Simulation summary

Formula, Symmetry, Method, Refractive index at 589 nm for light polarized at 26° to b, n(589 nm) at 29° from c, "n (λ = 589 nm, E at 31° to a)"
C18H30N4S2, P-1, r2SCAN+rVV10 shifted to the HSE06 gap, 1.57, 1.75, 1.79